Calculated properties

Calculations on LuLiSTe (space group R-3m) with LDA yield an E_f of -1.54 eV/atom.